Calculated properties

r2SCAN+rVV10 run on Sr2ZnN2 (I4/mmm, #139), carbon on the nitrogen site (C_N) finished: RT width of the acceptor PL band = 0.36 eV, defect Huang-Rhys factor S = 7.1